CaTaVO6 (Cm, #8) / MACE-MPA-0 (machine-learned potential) (remark: doubtful: the cell and its end members may not have kept one structure) / energy of mixing from CaV2O6 and CaTa2O6 in the C2/m structure 28.23 meV/atom